Computed values

[DFT-PBEsol] monoclinic MgZn3SeTe2S (Pm): bulk modulus K = 52 GPa